First-principles data

compound; system; theory; remark; lower limit of log10 of the uptake rate on TiN(100) over that on SiO2 (250 °C); lower limit of log10 of the uptake rate on TiN(100) over that on SiO2 (350 °C); upper limit of log10 of the uptake rate on TiN(100) over that on SiO2 (250 °C); upper limit of log10 of the uptake rate on TiN(100) over that on SiO2 (350 °C)
bare TiN(100) versus amorphous SiO2 with 4.1 OH per nm²; "initial uptake of tricarbonyl(trimethylenemethane)ruthenium after the inhibitor methanethiol (100 Pa; a layer with a one-molecule gap in each cell wherever it stays), precursor at 10 Pa"; transition-state theory on rev-vdW-DF2//r2SCAN+rVV10 (no better than guessing on published processes); "this method missed its lab check on sticking probabilities; first steps on ideal surfaces, not a film's selectivity; one patch of a glass that a learned potential made; the limits are for a further step that takes 1 s or no time; the reference surface relaxed to a lower form; the slab has a lower form; this approach missed its lab check on selectivity; uptake on TiN(100) is rough"; -14.6; -12.4; -12.2; -8.3